When a neutral vacancy on the In sublattice (next to 6 In and 8 Pd) in IrPd3In4 [P4/mmm] (32-atom cell, μi = μi(pure element)) is calculated with DFT-PBEsol, the formation energy E_f is 1.5 eV.
When a neutral vacancy on the Co sublattice (next to 8 Co, 2 Pt and 2 Rh) in RhCo6Pt [P4/mmm] (32-atom cell, μi = μi(pure element)) is calculated with MACE-MPA-0 (machine-learned potential), the formation energy E_f is 1.5 eV.
We ran DFT-HSE06 on the neutral He interstitial in Cs2MgPb [Cmcm] (32-atom cell, μi = μi(pure element)) and found that its formation energy E_f is 0.5 eV.
When neutral antisite In on the Ir sublattice in IrInO4 [P2/c] (24-atom cell, μi = μi(pure element)) is calculated with vdW-DF2 (remark: doubtful: it includes the strain energy of another functional's geometry), the formation energy E_f is -0.6 eV.
When neutral antisite Lu on the La sublattice in LaLuAl2O6 [Imm2] (40-atom cell, μi = μi(pure element)) is calculated with DFT-r2SCAN, the formation energy E_f is 0.4 eV.
We ran DFT-PBEsol on a neutral vacancy on the In sublattice in ordered In0.2Al0.8P [I-4m2] (50-atom cell, μi = μi(pure element)) and found that its formation energy E_f is 3.9 eV.
We ran r²SCAN+D3(BJ) on neutral antisite Mg on the Zr sublattice in MgZrPdAg [F-43m] (32-atom cell, μi = μi(pure element)) and found that its formation energy E_f is 0.0 eV.
When a neutral vacancy on the C sublattice (site 2 of 3) in Sn2Si4C5Ge [P2] (48-atom cell, μi = μi(pure element)) is calculated with DFT-PBEsol, the formation energy E_f is 1.1 eV.
When a neutral vacancy on the Ge sublattice (next to 3 Si and 1 Sn) in Si7Ge3Sn4 [P1] (28-atom cell, μi = μi(pure element)) is calculated with WC (remark: doubtful: it includes the strain energy of another functional's geometry), the formation energy E_f is 0.7 eV.
When neutral antisite Bi on the La sublattice in LaBiO2Te [I4mm] (25-atom cell, μi = μi(pure element)) is calculated with DFT-PBEsol, the formation energy E_f is 5.2 eV.
When a neutral vacancy on the C sublattice (next to 3 Ta and 3 Ti) in Ta3Ti2C5 [R-3m] (40-atom cell, μi = μi(pure element)) is calculated with r²SCAN+SOC (remark: doubtful: it includes the strain energy of another functional's geometry), the formation energy E_f is 1.0 eV.
When neutral antisite Pb on the Br sublattice in Pb2GeBr6 [P-31m] (27-atom cell, μi = μi(pure element)) is calculated with r²SCAN+rVV10+SOC (remark: doubtful), the formation energy E_f is 2.9 eV.
We ran DFT-PBEsol on a neutral vacancy on the Ba sublattice (next to 9 Ba, 2 In and 2 Mg) in Ba6Mg2In [Fmmm] (27-atom cell, μi = μi(pure element)) and found that its formation energy E_f is 1.6 eV.
When the neutral H interstitial in MgAu6Ag [P-6m2] (24-atom cell, μi = μi(pure element)) is calculated with PET-MAD-S 1.6 (machine-learned potential), the formation energy E_f is 0.8 eV.
When a neutral vacancy on the Al sublattice (6-fold site) in Mg2InAl3O8 [C2/m] (28-atom cell, μi = μi(pure element)) is calculated with LAK (remark: doubtful: it includes the strain energy of another functional's geometry), the formation energy E_f is 12.1 eV.
When a neutral vacancy on the In sublattice (site 5 of 5) in In5AlPSb5 [P1] (36-atom cell, μi = μi(pure element)) is calculated with DFT-PBEsol (remark: doubtful), the formation energy E_f is 1.8 eV.
We ran DFT-r2SCAN on a neutral Al vacancy (site 2 of 3) in In4Al3P7 [R3m] (42-atom cell, from the pure elements) (remark: doubtful: a label or description may not fit the structure that was computed) and found that its formation energy E_f is 4.8 eV.
When a neutral vacancy on the O sublattice in beta-platinum dioxide (oxygen-rich, 24 atoms/cell) is calculated with DFT-r2SCAN, the formation energy E_f is 2.8 eV.
When a neutral Ca vacancy in CaSn2S5 [Pmmn] (32-atom cell, from the pure elements) is calculated with PET-OMat-S+D3(BJ) (machine-learned potential), the formation energy E_f is 6.6 eV.
We ran DFT (LDA) on a neutral Sb vacancy in Sc3C2Sb [P63/mmc] (36-atom cell, from the pure elements) (remark: doubtful: it includes the strain energy of another functional's geometry) and found that its formation energy E_f is 1.4 eV.
We ran DFT-HSE06 on a neutral vacancy on the vanadium sublattice (6-fold site) in TaV2 [P63/mmc] (tantalum-rich, 36 atoms/cell) (remark: doubtful: it includes the strain energy of another functional's geometry) and found that its formation energy E_f is 2.9 eV.
We ran OFR2 on the neutral O interstitial in Hf3Rh4In [R-3m] (32-atom cell, μi = μi(pure element)) (remark: doubtful: it includes the strain energy of another functional's geometry) and found that its formation energy E_f is -3.3 eV.
When a neutral Pt vacancy (site 1 of 2) in MoPt3 [I4/mmm] (36-atom cell, Pt-rich) is calculated with DFT-PBEsol, the formation energy E_f is 1.7 eV.
When neutral antisite Ti on the Rh sublattice (site 2 of 3) in ScTi4Rh5 [P4/mmm] (40-atom cell, μi = μi(pure element)) is calculated with DFT-HSE06 (remark: doubtful: it includes the strain energy of another functional's geometry), the formation energy E_f is 2.1 eV.